Formula, Space group, Theory, Electronic DOS at the Fermi energy [per eV per atom]
TaPt14Cu, P4/mmm, DFT (r2SCAN), 1.13